Calculated properties

crystal; symmetry; theory; calculated band gap [eV]
cubic Li2CuP; F-43m; r2SCAN meta-GGA; 1.46